DFT results

[r2SCAN with hybrid band edges] Be0.7Sr0.3O/GaN gate stack (remark: a learned potential made the glass; this method failed a lab check: barrier for electrons): electron barrier = 1.837 eV